Simulation summary

At the DFT-PBEsol level, NbMo2(010) in No. 69 (9.0 Å thick) shows a D(E) averaged from about 0.2 eV below to about 0.2 eV above EF of 0.792 states/eV per atom.
According to WC, the (0001) surface of 4H-Ag in P63/mmc (16.3 Å film) (remark: doubtful: the k-mesh, or the interpolation on it, may be too coarse) has a D(E) averaged from about 0.2 eV below to about 0.2 eV above EF of 0.292 states/eV per atom.
According to PW91, rock salt ScP(001) (15.8 Å thick) has a D(E) averaged from about 0.2 eV below to about 0.2 eV above EF of 0.126 states/eV per atom.
At the DFT-PBEsol level, the (110) surface of VFe2Co in P4/mmm (8.1 Å film) (remark: doubtful) shows a D(E) averaged from about 0.2 eV below to about 0.2 eV above EF of 1.047 states/eV per atom, a spin polarization ratio near the Fermi energy of -58.76 % and a max. atomic spin moment ms of 2.079 μ_B.
At the revPBE level, WGe2(001) in No. 139 (16.6 Å thick) shows a D(E) averaged from about 0.2 eV below to about 0.2 eV above EF of 0.637 states/eV per atom.
According to r2SCAN+rVV10, a two-dimensional crystal of WReS4 in No. 8 (N = 2 layers) has a D(E) averaged from about 0.2 eV below to about 0.2 eV above EF of 0.427 states/eV per atom.
According to r2SCAN+D3(BJ), a two-dimensional crystal of La2TeI2 in No. 166 (1 layer thick) has a D(E) averaged from about 0.2 eV below to about 0.2 eV above EF of 0.456 states/eV per atom.
At the DFT-PBE level, WC(10-10) in No. 194 (5.1 Å thick) shows a D(E) averaged from about 0.2 eV below to about 0.2 eV above EF of 0.745 states/eV per atom.
At the DFT-r2SCAN level, TiNbRu4Al2(10-10) in No. 166 (3.7 Å thick) shows a D(E) averaged from about 0.2 eV below to about 0.2 eV above EF of 0.809 states/eV per atom.
According to DFT-r2SCAN, the (100) surface of AgAl5 in C2/m (14.1 Å film) (remark: doubtful) has a D(E) averaged from about 0.2 eV below to about 0.2 eV above EF of 0.378 states/eV per atom.
At the DFT (LDA) level, Li2AgPb(110) in No. 216 (9.4 Å thick) shows a D(E) averaged from about 0.2 eV below to about 0.2 eV above EF of 0.389 states/eV per atom.
According to DFT (LDA), FeBi2Se4 in R-3m has a D(E) averaged from about 0.2 eV below to about 0.2 eV above EF of 0.728 states/eV per atom, a spin polarization ratio near the Fermi energy of -91.13 % and a max. atomic spin moment ms of 3.265 μ_B.